gaseous MoMeF2, name: difluoro(methyl)molybdenum
functional: binary-encounter-Bethe (BEB) theory on G0W0 levels//ωB97X-D3(BJ)
remark: not checked against measurements
electron-impact TICS at 10 eV: 0.135 Å²
electron-impact TICS at 12 eV: 0.550 Å²
electron-impact TICS at 15 eV: 1.36 Å²
electron-impact TICS at 20 eV: 3.58 Å²
electron-impact TICS at 30 eV: 6.78 Å²
electron-impact TICS at 50 eV: 9.61 Å²

gaseous WHCl2, name: dichlorohydridotungsten
functional: binary-encounter-Bethe (BEB) theory on G0W0 levels//ωB97X-D3(BJ)
remark: not checked against measurements
electron-impact TICS at 10 eV: 0.238 Å²
electron-impact TICS at 12 eV: 0.689 Å²
electron-impact TICS at 15 eV: 2.54 Å²
electron-impact TICS at 20 eV: 5.85 Å²
electron-impact TICS at 30 eV: 9.82 Å²
electron-impact TICS at 50 eV: 12.6 Å²

gaseous IrH2F2, name: difluorodihydridoiridium
functional: binary-encounter-Bethe (BEB) theory on G0W0 levels//ωB97X-D3(BJ)
remark: not checked against measurements
electron-impact TICS at 10 eV: 0.00473 Å²
electron-impact TICS at 12 eV: 0.191 Å²
electron-impact TICS at 15 eV: 0.770 Å²
electron-impact TICS at 20 eV: 2.74 Å²
electron-impact TICS at 30 eV: 5.63 Å²
electron-impact TICS at 50 eV: 8.20 Å²

gaseous Fe(OH)2, name: dihydroxoiron
functional: binary-encounter-Bethe (BEB) theory on Hartree-Fock orbitals with an ωB97M-V threshold
remark: not checked against measurements
electron-impact TICS at 10 eV: 0.00940 Å²
electron-impact TICS at 12 eV: 0.0517 Å²
electron-impact TICS at 15 eV: 0.610 Å²
electron-impact TICS at 20 eV: 1.85 Å²